Q: What does PBEsol on HSE06 geometries give for F on O's site next to Zn on Al's site in α-Al2O3 (R-3c) (charge +1, spin 1/2, about C1 symmetry, nucleus: F with 2 Al at 1.89 to 1.96 Å, part of the defect, 2.72 Å from the atom with the most spin) (remark: in a test radical the isotropic part was over 25% off the all-electron value)?
A: The isotropic ¹⁹F hyperfine coupling constant is -13.5 MHz and the anisotropic ¹⁹F hyperfine constant b (A∥ = a + 2b) is 0.95 MHz.